Simulation summary

Formula	Space group	Theory	Extinction coefficient k of the film at 633 nm	Thin-film refractive index (n) at λ = 633 nm
YMoN3	Pna21	r²SCAN with the gap of HSE06, with independent particles	0.00	3.78
BiGeTe3	P-31m	r²SCAN+rVV10 with the gap of HSE06, with independent particles	1.08	4.95